First-principles data

crystal  symmetry  case  theory  remark  result
clean TiO₂-terminated tetragonal SrTiO₃(001) surface after substitution of 0.8 O nm⁻² by 2 F each  -  reaction O(surface) + 2 HF(g) → 2 F(surface) + H2O(g), cell area 1.21 nm²  r²SCAN+rVV10  not checked against measurements  mean ΔE_rxn from zero up to this coverage -2.62 eV
the reaction Rh(CH2CHCH2)(CO)2* → Rh(CH2CHCH)(CO)2* + H* on Rh(111)  -  -  harmonic transition-state theory on r²SCAN+rVV10//rev-vdW-DF2  the same calculation in rev-vdW-DF2 missed its lab check on barriers; a ligand is bound by another atom than usual; the slab's lower magnetic state isn't used  log10(k_rev/s⁻¹) at 300 °C, per site at unit coverages 5.3
amorphous In-Ga-Zn oxide (In:Ga:Zn = 5:1:3)  -  In atom (neighbours O at 2.10, 2.10, 2.11, 2.16 and 2.45 Å; nearest metal In at 3.09 Å; 4.9 Å from the defect) at an O vacancy holding one H (charge 0; as H on metal; the missing O was bonded to 1 Ga and 2 Zn; nearest metals Zn at 1.6 Å, Zn at 2.0 Å, Ga at 2.3 Å, In at 3.1 Å and Ga at 3.4 Å)  LAK on r²SCAN geometries  not checked against measurements; a learned potential made the glass; it may ionize in a larger cell; the isotropic part lacks core polarization; this form is never the stable one in HSE06  isotropic hyperfine constant A_iso of ¹¹⁵In 134 MHz; ¹¹⁵In HFCC (smallest-magnitude principal component) 125 MHz; principal value of A(¹¹⁵In) with the second-largest magnitude 127 MHz; principal hyperfine parameter Aii of ¹¹⁵In (largest in magnitude) 149 MHz
the gas-phase oxidative addition Pt(CH3)2(CO)2 + CH4 → PtH(CH3)3(CO)2  -  -  ωB97M-V//ωB97X-D3(BJ)  -  Eckart tunneling correction factor for the highest transition state at 100 °C 2; Eckart tunneling correction factor for the highest transition state at 200 °C 1.5; Eckart tunneling correction factor for the highest transition state at 300 °C 1.3; Eckart tunneling correction factor for the highest transition state at 400 °C 1.2
Ge(100)-p(2×2) (clean, buckled dimers)  -  N atom (bonded to 2 C and Hf; one of 2 alike) of intact adsorbed Hf(NMe2)4, coverage = 0.78/nm2  r²SCAN ΔSCF on r²SCAN+rVV10 geometries  its lab check passed, but had no case like this  N 1s binding energy (referenced to the vacuum level of the adsorbate-free surface, calibrated to one measured line) 403.08 eV
reaction Pt(CH3)2(CO)2* → Pt(CH3)2(CO)* + CO* on Si-terminated PtSi(011) (axes b < a < c) precovered with 3.8 CH3 per nm²  -  A = 1.58 nm²  r²SCAN+rVV10//rev-vdW-DF2  the same calculation in rev-vdW-DF2 missed its lab check on clean surfaces' barriers  intrinsic activation energy of the surface step, from the adsorbed reactant 0.20 eV; Ea,app (from the gas-phase reactant) -1.34 eV; ΔETS relative to the clean surface (gas-phase reference for both) -0.10 eV
transition state in the aqueous oxidation of the Si-Si bond of SiH(SiH3)(OH)-SiH3 (a cluster model of silicon) by ClO⁻  -  3 further explicit waters, etchant at 1 mol/L, one-step oxidation; at this point: 2 Si-O bonds form, Si-Si breaks and O-Cl breaks  ωB97M-V/SMD//B3LYP-D4  -  Si-Si Wiberg bond order (bond to the leaving group) 0.93; intrinsic atomic orbital partial charge on the central silicon atom 0.75 e; leaving Si atom charge (IAO) 0.31 e; Wiberg bond index of the forming Si–O bond 0.18
cubic La₂O₃  -  Pt interstitial defect  HSE06  the guest may have taken a host atom's site; this charge state isn't settled  dNN(Pt–La) at q = -3 2.68 Å
initially clean rutile GeO₂(110) with 1.9 O atoms per nm² each replaced by 2 Cl atoms  -  removal of one surface atom as GeCl4(g), cell area 1.07 nm²  r²SCAN+rVV10  not checked against measurements; an upper bound; sensitive to the slab's thickness  energy of removal at the most favourable site found, using surface ligands where any are needed 3.43 eV
Ta-doped cubic SrTiO₃ (Pm-3m) with 12.5% of the Ti sites substituted (2.1×10²¹ cm⁻³)  -  periodic neutral impurities, r2SCAN lattice of the undoped host, spin-orbit coupling neglected  LAK on r²SCAN geometries  the same calculation in HSE06 missed its lab check; forms that distort the whole host were lower  calculated electron-induced band gap change in the pristine host (jellium model, equal carrier density) 0.181 eV; Drude effective mass of the pure host with as many conduction electrons on a homogeneous positive background 0.824 m0; unscreened ωp of the jellium-compensated pristine host at equal electron concentration 1.87 eV
amorphous InGaZnO₄ slab bearing 6.9 OH per square nanometer of surface  -  band of the O-H stretch of hydrogen-bonded OH bonded to Ga (one mode per cell) at the reacting site before the step O-HfCl3* + H2O → O-HfCl2(OH)* + HCl (earlier: HfCl4 binds at O-H and loses Cl as HCl), simulation cell of 1.2 nm²  PBEsol  not checked against measurements; one small patch, and a learned potential made the glass; other bonds also changed, which the equation doesn't show  IR intensity per cell with the field normal to the surface 0.2 km/mol
lone Bi adatom at a square-microfaceted A step on Re(0001)  -  -  r²SCAN+rVV10  this method missed its lab check on barriers  hop barrier on the terrace at the top of the step 0.048 eV; hop barrier for an adatom attached at the step's foot, moving along the step 0.768 eV; E_hop for descent over the step (from the upper edge) 0.295 eV; Ehrlich–Schwöbel barrier via hopping (saddle-point energy at the step minus that on the terrace) 0.322 eV
antipolar orthorhombic (Pbca) HfO2 with Sr on 3.12% of the cation sites and W on 3.12% of the cation sites  -  stress-free, one quasi-random Hf30SrWO64 cell  r²SCAN+rVV10  not checked against measurements  ΔE vs. Pca2_1 -21.4 meV per formula unit
α-cristobalite SiO2(101) with 4.9 single silanols per nm²  -  reaction O-SnI3* + H2O → O-SnI2(OH)* + HI (co-reactant's ligand exchange; following O-H* + SnI4 → O-SnI3* + HI; the grafted Sn is bonded to one O of the surface), 1.63 nm² cell  transition-state theory on rev-vdW-DF2//r²SCAN+rVV10  r2SCAN+rVV10 missed its lab check on barriers; the products lie above the transition state; the saddle may be that of another motion  log10 reaction rate (s⁻¹ per free site, from the gas, 1 Torr, 100 °C) -4.2; log10 reaction rate (s⁻¹ per free site, from the gas, 1 Torr, 200 °C) -3.3; log10 reaction rate (s⁻¹ per free site, from the gas, 1 Torr, 300 °C) -2.6; log10 reaction rate (s⁻¹ per free site, from the gas, 1 Torr, 400 °C) -2.2; log10 of the first-order rate constant in s⁻¹ for barrier crossing from the adsorbed state at 100 °C -1.2; log10 of the first-order rate constant in s⁻¹ for barrier crossing from the adsorbed state at 200 °C 1.5
SiCl₂OC(CH₃)(CHC(CH₃)(O)) adsorbed on Co/Si-terminated CoSi₂(110)  -  -  rev-vdW-DF2  -  nearest surface Co distance from adsorbate C 2.11 Å; nearest surface Si distance from adsorbate O 1.72 Å; nearest surface Si distance from adsorbate C 1.94 Å; nearest surface Co distance from adsorbate Si 2.23 Å; shortest Si_ads–Si_surf distance 2.72 Å; maximum C-C bond length within the adsorbate 1.51 Å
amorphous 2:1:3 indium-gallium-zinc oxide  -  Zn atom (bonded to 5 O at 1.93 to 2.23 Å), quenched, defect-free, sample ID 5  HSE06 on r²SCAN geometries  such values missed their lab check; a learned potential made the glass  QCC C_Q for Zn-67 -26.5 MHz
β-Ga₂O₃  C2/m, No. 12  Ir incorporated on the Ga sublattice, charge +1, spin 1/2, on the Ga site with 6 O at a mean 2.00 Å, about Cs symmetry, nucleus: Ga with 6 O at 1.91 to 2.14 Å, 3.13 Å from the atom with the most spin, mean of 2 alike  HSE06  -  e²qQ/h for ⁶⁹Ga 11.1 MHz; nuclear quadrupole coupling asymmetry η 0.63; ∫(ρ↑ − ρ↓) dV over the atom's Voronoi cell 0.002 electrons; integrated s spin density inside the atomic PAW sphere 0.001 electrons; p-orbital spin population in the atom's PAW sphere 0.001 electrons
interstitial H near the interface of nitrided SiO2 on Si(110)  -  9.4 Å into Si from interface 1, 2 Si bonds at q = +1, 1 Si bonds at q = -1  r2SCAN  one site in one model; its depth differs with its charge; the same calculation in HSE06 missed its lab check  +1/-1 trap level above the silicon valence band edge 0.58 eV
amorphous 3:1:1 indium-gallium-zinc oxide  -  In atom (bonded to 5 O; to 6 O without the defect; 3.64 Å from the defect) at an O vacancy holding one H (charge +1; as H on metal; the missing O was bonded to 2 In and 2 Zn; nearest metals Zn at 1.5 Å, In at 2.2 Å, In at 2.3 Å, Zn at 2.3 Å and Zn at 3.4 Å)  r2SCAN  not checked against measurements; a learned potential made the glass; without the cell's charged background, about 0.2 eV higher per unit of positive charge; with the core hole its sign may differ  initial-state In 1s core-level shift (CLS) from the mean In binding energy in the defect-free film 0.13 eV; initial-state ΔBE(In 1s) vs. the same atom without the defect 0.05 eV
amorphous 1:3:6 indium-gallium-zinc oxide  -  Zn atom (bonded to 4 O; 3.74 Å from the defect) at an O vacancy holding one H (charge -1; as H on metal; the missing O was bonded to 1 Ga and 2 Zn; nearest metals Ga at 1.8 Å, Zn at 1.9 Å, Zn at 2.5 Å, Ga at 2.9 Å and Zn at 3.4 Å)  HSE06 on r²SCAN geometries  such values missed their lab check; a learned potential made the glass; it may ionize in a larger cell; metals trap two of the electrons, and in HSE06 such forms are almost never as stable as charge +1  QCC C_Q for Zn-67 -26.8 MHz
Ga vacancy near the pseudomorphic Al₀.₂₅Ga₀.₇₅N/GaN(0001) interface  -  GaN (0001̄) N-face against Al₀.₂₅Ga₀.₇₅N, interface 2, 4.2 Å into GaN, site bonded to 4 N  TASK  one site in one model; the same calculation in HSE06 missed its lab check  effective electron correlation energy, U_eff, of the defect in charge state -1 0.43 eV; effective electron correlation energy, U_eff, of the defect in charge state -2 0.43 eV
rock-salt MgO  -  defect pair of Ga incorporated on the Mg sublattice and Li incorporated on the Mg sublattice, global-minimum configuration found for each charge state  HSE06  not checked against measurements  (+1/0) level relative to the valence band maximum 0.04 eV; pressure coefficient of the (+1/0) transition level relative to the valence band maximum -9 meV/GPa; ∂(E_CBM − ε(+1/0))/∂P 73 meV/GPa
tetragonal PbZr₀.₅Ti₀.₅O₃(001) thin film (space group P4mm) with rhodium (001) top and bottom electrodes shorted together  -  16 cation planes thick, ending in (Zr,Ti)O2 below and PbO above, ordered alloy, fcc Rh strained to fit the film, single domain, at the top electrode  LDA on r²SCAN+rVV10 geometries  the same calculation in r2SCAN+rVV10 missed its lab check; the electrode is strained by up to 6.0%; an interface reacted; includes any change in the interface's bonding  n-type SBH difference between polarization states (away from minus toward the electrode) -0.01 eV
amorphous Ga-Zn oxide (Ga:Zn = 2:1)  -  Ga atom (bonded to 4 O at 1.82 to 1.90 Å), defect-free, quenched sample 6  r2SCAN  such values missed their lab check; a learned potential made the glass  ⁷¹Ga quadrupolar coupling constant C_Q -16.0 MHz; asymmetry parameter of the nuclear quadrupole interaction 0.58
SiO₂/4H-SiC (polar faces)  -  Si vacancy (charge +1; spin moment 1 μB; 3.8 Å into the 4H-SiC from the interface at the C face (000-1) of 4H-SiC; nearest its centre are C at 0.5 Å, C at 1.7 Å and C at 1.7 Å) in a stack  PBEsol on HSE06 geometries  atoms' shifts narrowly missed their lab check; one small model of the interface; atoms move off their sites  defect-induced initial-state C 1s CLS of a single atom at 0.5 Å from the centre of the defect 2.76 eV; defect-induced C 1s core-level binding energy shift (initial-state approximation, single atom at 1.7 Å from the defect centre, lower-valued of 2 groups there) 1.04 eV; defect-induced ΔEB(C 1s) (initial state, averaged over 2 atoms 1.7 Å from the defect center, higher of 2 distinct values there) 1.13 eV; average initial-state Si 2p BE shift due to the defect for the 5 atoms in the lower-valued of 2 groups 3.0 Å from its center 0.41 eV; defect-induced chemical shift of the silicon 2p binding energy (initial state, one atom, higher-valued of 2 environments at 3.0 Å from the defect centre) 0.46 eV; average initial-state Si 2p BE shift due to the defect for the 2 atoms in the lower-valued of 2 groups 3.1 Å from its center 0.24 eV
bare RuO2(110)  -  ordered monolayer of the amine C6H7N (R-NH2 → RNH2*, R = phenyl), 5.1 molecules per nm², 2 per cell  BEEF-vdW on rev-vdW-DF2 geometries  not checked against measurements; r2SCAN+rVV10's magnetism here may be an artefact; without spin, though the layer may be magnetic  reaction energy per molecule relative to the uncoated surface and gas-phase molecules (negative = favorable) -0.81 eV
amorphous 10:1:1 indium-gallium-zinc oxide  -  In atom (with a share of the trapped electrons; neighbours O at 2.09, 2.21, 2.32 and 2.38 Å; nearest metal In at 3.03 Å; 2.85 Å from the defect) at interstitial H (charge -1; as a hydroxyl; nearest metals Zn at 2.5 Å, In at 2.6 Å, In at 2.8 Å, In at 2.9 Å and In at 3.3 Å)  HSE06 on r²SCAN geometries  such values missed their lab check, which had only other elements; a learned potential made the glass; it may ionize in a larger cell; metals trap two of the electrons, and in HSE06 such forms are almost never as stable as charge +1  ¹¹⁵In quadrupolar coupling constant C_Q -412 MHz; asymmetry parameter of the nuclear quadrupole interaction 0.26
OH⁻ attack with Si–N bond breaking at the SiF₂-NH site of a SiF₂NH(SiH₂NH)₃ ring cluster representing silicon nitride in aqueous medium  -  3 additional explicit water molecules, 1 M etchant, associative mechanism  ωB97M-V/SMD//B3LYP-D4  this method missed its lab check  electronic energy of INT3 (adduct) relative to the separated reactants -70.0 kJ mol⁻¹; electronic energy of the fourth transition state relative to the separated reactants (Si-N breaks and H transfer) -54.9 kJ/mol; relative electronic energy of the product complex (separated reactants set to zero) -155.7 kJ mol⁻¹
α-Al₂O₃(0001), hydroxylated, 15.3 bridging OH groups/nm²  -  reaction O-H* + Sb(OEt)3 → O-Sb(OEt)2* + EtOH (first ligand exchange), surface supercell of 1.37 nm²  HSE06-D3(BJ)//r²SCAN+rVV10  r2SCAN+rVV10 missed its lab check on barriers  transition-state energy relative to the adsorbed state 0.72 eV; transition-state energy relative to the separated reactants -0.71 eV; reverse activation energy from the adsorbed products 0.03 eV; ΔE‡_overall, largest rise from any state to a subsequent one, desorption step included 0.72 eV
monoclinic HfO₂  -  defect pair of Sn incorporated on the Hf sublattice and Y incorporated on the Hf sublattice, global-minimum configuration found for each charge state  HSE06  the supercell may bias an open shell's anisotropy; not checked against measurements  thermodynamic transition level ε(+1/0) relative to the valence band maximum at a hydrostatic volumetric strain of -1.5% 0.261 eV; thermodynamic transition level ε(+1/0) relative to the valence band maximum at a hydrostatic volumetric strain of +1.5% 0.300 eV; thermodynamic transition level ε(+1/0) relative to the valence band maximum under -2% biaxial strain in the (001) plane 0.330 eV; thermodynamic transition level ε(+1/0) relative to the valence band maximum under +2% biaxial strain in the (001) plane 0.310 eV; defect level E(+1/0) − Ev, uniaxially stressed along [100] to -1% strain 0.279 eV; defect level E(+1/0) − Ev, uniaxially stressed along [100] to +1% strain 0.280 eV
a-SiO₂/a-InGaZnO₄ stack (model 2)  -  O atom (bonded to 1 Si at 1.67 Å, 1 Zn at 1.89 Å and 1 In at 2.08 Å; 2.6 Å from the defect's centre; 0.5 Å into the amorphous SiO2 from the interface) at an O vacancy with added 2 F (charge 0; 1.8 Å into the amorphous SiO2 from the interface) in a stack  PBEsol ΔSCF on HSE06 geometries  atoms' shifts narrowly missed their lab check; one small model of the interface  O 1s core-level shift relative to the same atom in the defect-free structure -0.43 eV; ΔEB^initial(O 1s) vs. the same atom without the defect -0.46 eV; final-state component of the O 1s CLS vs. the same atom in the defect-free cell 0.03 eV
m-ZrO₂  -  As incorporated on the O sublattice, O site with 4 Zr ligands, mean bond length 2.21 Å, net spin moment 0 μB when the charge is +5 and 1 μB when it is +4, metastable geometry at charge +5  DD-r²SCAN  it has rearranged away from the named sites; one charge is never the lowest (negative U); an unsure charge correction  configuration coordinate displacement ΔQ for the +5/+4 transition 7.30 amu^½ Å; largest single-atom relaxation between charge states +5 and +4 0.60 Å